Formula	Space group	Functional	Energy of mixing from KAuSe2 and KAuS2 in the P4/mbm structure [meV/atom]
KAuSeS	I4/m, No. 87	HSE06	4.261